Simulation summary

Within HSE, Ge_Ga–Mn_Ga in gallium nitride (charge 0, spin 5/2, about C1 symmetry, nucleus: Ga with 4 N at 1.91 to 1.96 Å, 3.17 Å from the atom with the most spin) (remark: the isotropic part lacks core polarization) is found to have a principal ⁶⁹Ga hyperfine value (smallest in size) of 7.66 MHz, a principal ⁶⁹Ga hyperfine value (middle in size) of 8.43 MHz and a principal ⁶⁹Ga hyperfine value (largest in size) of 9.86 MHz. ZnSe (F-43m) at 6.25% Cu occupancy of the Zn site (1.4×10²¹ Cu atoms per cm³) (periodic dopants in charge state q = 0, undoped lattice parameters from r2SCAN, w/o SOC) was studied in HSE06 on r2SCAN geometries (remark: not checked against measurements), where its shift of the valence band edge on doping (aligned at the host's cores) equals 0.250 eV, its spectral weight kept by the valence band edge equals 79 %, its share of the valence band edge on Cu equals 15 %, its shift of the conduction band edge on doping (aligned at the host's cores) equals 0.075 eV, its spectral weight kept by the conduction band edge equals 99 % and its share of the conduction band edge on Cu equals 1.8 %. An In atom (bonded to 6 O; 3.78 Å from the defect) at an O vacancy (charge +2; the missing O was bonded to 3 In; nearest metals In at 2.1 Å, In at 2.1 Å, In at 2.7 Å, Zn at 3.0 Å and In at 3.8 Å) in amorphous In-Zn oxide (In:Zn = 5:1) was studied in r²SCAN (remark: not checked against measurements; a learned potential made the glass; without the cell's charged background, about 0.2 eV higher per unit of positive charge; with the core hole its sign may differ), where its initial-state In 1s binding-energy shift (relative to its element's mean in the defect-free film) equals -0.23 eV and its initial-state In 1s binding-energy shift (relative to the same atom without the defect) equals -0.01 eV. Within PBEsol on HSE06 geometries, Al_B–O_N in hexagonal boron nitride (at the measured lattice, charge 0, spin 1/2, about Cs symmetry, nucleus: N with 3 B at 1.45 to 1.51 Å and 1 Al at 2.26 Å, 1.51 Å from the atom with the most spin) is found to have an isotropic ¹⁴N hyperfine coupling a of 27.1 MHz, an axial ¹⁴N hyperfine coupling b (A∥ = a + 2b) of 3.93 MHz, a quadrupole coupling eQVzz/h of ¹⁴N of 0.92 MHz and a net spin on the atom (in its Voronoi cell) of 0.082 electrons. Within r2SCAN+rVV10, a loss peak (mostly the scissor of NH2 bonded to Si) in the infrared difference spectrum (after less before, reacting groups only, field normal to the surface, 20 cm-1 line width) of the step N-H* + RuCp2 → N-Ru(C5H5)* + CpH on NH2/NH-terminated β-Si3N4(0001) (6.0 NH2 nm⁻², 6.0 NH nm⁻²) (cell area 1.5 nm²) (remark: not checked against measurements; the product may have lower forms) is found to have an infrared intensity lost (per cell, as that of one line of the same height) of 94 km/mol. Within rev-vdW-DF2, the transition-state structure for H diffusing into the Ti(0001) slab (1.9 H/nm², most stable subsurface site at depth ≤ 2.15 Å ↔ most stable site at depth 2.15–4.3 Å) (remark: magnetic, but relaxed without spin) is found to have a largest displacement of a host atom of 0.57 Å and a strain energy of the host lattice of 0.37 eV. A neutral Bi atom on As's site in adsorbate-free InAs(110) (1.57 nm² surface cell) was studied in ωB97M-V//r2SCAN+rVV10 (remark: r2SCAN+rVV10 missed its lab check), where its segregation energy from the sixth atomic layer to the top atomic layer (negative if favourable) equals -0.66 eV, its segregation energy from the sixth atomic layer to the second atomic layer (negative if favourable) equals -0.07 eV, its segregation energy from the sixth atomic layer to the third atomic layer (negative if favourable) equals -0.12 eV and its segregation energy from the sixth atomic layer to the fourth atomic layer (negative if favourable) equals -0.01 eV. the aqueous cleavage of the Ta-O bond of TaO(OH)2-OTaO(OH)2 (a cluster model of Ta2O5) by H3PO4 (no further explicit waters, etchant at 1 mol/L, a path on which the metal first binds the new group) was studied in LC-ωPBE-D3(BJ)/SMD//B3LYP-D4 (remark: this method missed its lab check; includes the metal's uptake of water; the metal may hold too few waters; forms with a further bridge, which can be much lower, were left out), where its Gibbs energy of the product complex relative to the separated reactants (25 °C) equals -29.7 kJ/mol. A pair of substitutional chlorine (replacing rhodium) and interstitial oxygen atoms in cubic rhodium metal in No. 225 (supercell with 108 lattice sites) was studied in PBEsol on rescaled r2SCAN geometries (remark: not checked against measurements; the interaction reaches far, so further shells and periodic images may matter), where its binding energy (of the most stable configuration found, positive if they attract) equals 1.112 eV. the surface reaction SiH2CH3(a) → CH3(a) + SiH2(a) on NiSi(010) terminated by both Ni and Si atoms (cell with b < a < c) was studied in harmonic transition-state theory on optB88-vdW//rev-vdW-DF2 (remark: the same calculation in rev-vdW-DF2 missed its lab check on barriers), where its log10 of the backward rate constant in s⁻¹ (300 °C, per site at unit coverages) equals 1.2. A Ga atom (bonded to 4 O; 3.49 Å from the defect) at an O vacancy (charge 0; the missing O was bonded to 3 Ga; nearest metals Ga at 1.4 Å, Ga at 1.9 Å, Ga at 2.7 Å, Zn at 3.2 Å and Ga at 3.5 Å) in a-Ga-Zn-O (cation ratio Ga:Zn = 2:1) was studied in LAK on r2SCAN geometries (remark: such values missed their lab check; a learned potential made the glass), where its quadrupole coupling C_Q of ⁷¹Ga equals 29.5 MHz. An O atom (bonded to C, and to Zr of the surface) of intact adsorbed W(CO)6 on (-111)-oriented monoclinic ZrO2 after surface hydroxylation (4.5 × 10¹⁴ OH/cm² in bridging sites) (areal coverage of 0.75 per square nanometer) was studied in r2SCAN ΔSCF on r2SCAN+rVV10 geometries (remark: its lab check passed, but had no case like this), where its core-level O 1s binding energy (from the vacuum level of the adsorbate-free surface, calibrated to one measured line) equals 539.04 eV, its core-level O 1s binding-energy shift (relative to the substrate's own line) equals 4.38 eV, its initial-state part of the O 1s shift (relative to the substrate's own line) equals 3.69 eV and its final-state (screening) part of the O 1s shift (relative to the substrate's own line) equals 0.69 eV. Si-O bond breaking by HF(aq) in SiO2 modeled as a Si(OH)3-OSi(OH)2F cluster (3 additional explicit water molecules, 1 M etchant, associative mechanism) was studied in PBE0-D3(BJ)/SMD//B3LYP-D4 (remark: this method missed its lab check), where its Gibbs energy of the reactant complex relative to the separated reactants (25 °C) equals 3.3 kJ/mol, its Gibbs energy of the first transition state relative to the separated reactants (Si-F forms and 2 H transfers, 25 °C) equals 47.1 kJ/mol, its Gibbs energy of the first intermediate relative to the separated reactants (adduct, 25 °C) equals 29.5 kJ/mol, its Gibbs energy of the second transition state relative to the separated reactants (H transfer, 25 °C) equals 34.5 kJ/mol, its Gibbs energy of the second intermediate relative to the separated reactants (adduct, 25 °C) equals 34.6 kJ/mol and its Gibbs energy of the third transition state relative to the separated reactants (Si-O breaks, 25 °C) equals 38.4 kJ/mol. Within r²SCAN, substitutional Cl on the O site in amorphous In-Zn-O (In:Zn = 1:2) (per-site values, averaged) (remark: a learned potential made the glass; not checked against measurements; the sites that gave a value needn't be typical) is found to have a reaction energy of filling the O vacancy (negative if favourable) (from ½Cl2, charge +2 when empty and +1 when filled, Fermi level at the conduction band minimum) of -2.12 eV. The band of the symmetric C-H stretch of CH3 bonded to Si (3 modes per cell) at the reacting site before the step O-SiMe3* + ZrCl4 → O-ZrCl3* + SiMe3Cl (earlier: SiMe3(NMe2) binds at O-H and loses NMe2 as HNMe2) on α-cristobalite SiO2(101) surface with 4.9 single silanol groups per nm² (cell area 1.6 nm²) was studied in GGA-PBEsol (remark: not checked against measurements), where its infrared intensity (per cell, field normal to the surface) equals 1.6 km/mol. An O atom (bonded to 3 Si at 1.75 to 1.80 Å; 4.4 Å from the defect's centre; 2.8 Å into the amorphous SiO2 from the interface) at an O vacancy (charge +2; 5.4 Å into the amorphous SiO2 from the interface) in a stack of 4H-SiC(1-100)/SiO2 interface structure was studied in HSE06 ΔSCF (remark: atoms' shifts narrowly missed their lab check; one small model of the interface), where its core-level O 1s binding-energy shift (relative to the same atom without the defect) equals 3.26 eV. The ligand transfer F* + AlCl(CH3)2 → Cl* + AlF(CH3)2, which hands Cl to a top Sn atom (originally bonded to 5 O and 1 F) on rutile SnO2(110) fluorinated to a coverage of 9.3 F atoms/nm² (1.29 nm² surface cell) was studied in r2SCAN+rVV10 (remark: a structure isn't fully relaxed; its electronic state is in doubt; other bonds change too; sensitive to the slab's thickness; the path was followed in a higher electronic state; the saddle covers only part of the step), where its zero-point correction to the activation barrier (from the start of the path) equals 0.03 eV. A Zn atom (bonded to 4 O; 3.64 Å from the defect) at an O vacancy with one H 2.5 Å away (charge -1; as H on metal; the missing O was bonded to 2 In and 2 Zn; the metals nearest to the vacant site are In at 1.6 Å, In at 1.9 Å, In at 2.5 Å, Zn at 2.5 Å and Zn at 2.8 Å) in a-InGaZnO (In:Ga:Zn = 5:1:6) was studied in LAK on r2SCAN geometries (remark: such values missed their lab check; a learned potential made the glass; it may ionize in a larger cell; metals trap two of the electrons, and in HSE06 such forms are almost never as stable as charge +1; includes a lasting rearrangement of the glass), where its quadrupole coupling C_Q of ⁶⁷Zn equals 14.4 MHz. the P-4m2 phase of Si3Ge with magnesium substituted for 6.25% of its germanium atoms (7.5×10²⁰ dopants per cm³) (ordered alloy, periodically repeated neutral dopants, lattice constants fixed at the undoped r2SCAN values, no SOC) was studied in TASK on r2SCAN geometries (remark: not checked against measurements), where its calculated band gap of the undoped host equals 0.757 eV. the gas-phase ion-pair formation e⁻ + AlMe2(OCH2CF3) → AlMe(OCH2CF3)⁺ (rearranged) + CH3⁻ + e⁻ was studied in CCSD(T)//ωB97X-D3(BJ) (remark: not checked against measurements), where its thermochemical threshold energy at 0 K equals 9.60 eV. An O atom (neighbours Zn at 1.88 Å (which has 4 O), Ga at 1.89 Å (5 O), Zn at 1.99 Å (4 O), Ga at 2.15 Å (5 O)) in a-InGaZnO (In:Ga:Zn = 1:4:1) (sample 7, generated by quenching, no defect introduced, smeared by 1 eV, energy axis anchored to the peak position measured for ZnO) was studied in LAK with a full core hole on r2SCAN geometries (remark: not checked against measurements; a learned potential made the glass), where its peak cross-section of the O K-edge absorption (1st of 4 peaks) equals 0.83 Mb, its peak cross-section of the O K-edge absorption (2nd of 4 peaks) equals 1.01 Mb, its peak cross-section of the O K-edge absorption (3rd of 4 peaks) equals 0.53 Mb and its peak cross-section of the O K-edge absorption (4th of 4 peaks) equals 0.38 Mb. Within r2SCAN+rVV10, a Ni_Bi center in paraguanajuatite (bismuth selenide) is found to have a distance from the Ni atom to its nearest neighbour, Se (charge -1) of 2.57 Å and a displacement of the Ni atom from the lattice site (charge -1) of 0.25 Å. Interstitial Co in wurtzite AlN in P63mc (charge +1, 2 unpaired electrons) was studied in r²SCAN, where its on-site force constant of Co (softest direction) equals 9.1 eV/Å², its on-site force constant of Co (intermediate direction) equals 20.2 eV/Å² and its on-site force constant of Co (stiffest direction) equals 20.2 eV/Å². the dissociation of adsorbed cyclo[C(CH3)(SiI)CHCHCHCH] into adsorbed methylcyclopentadienyl (MeCp) and adsorbed SiI on the Sc/Si-terminated (010) surface of ScSi, with lattice axes c < a < b was studied in r2SCAN+rVV10//rev-vdW-DF2 (remark: not checked against measurements), where its reaction energy (each species adsorbed separately) equals -3.31 eV.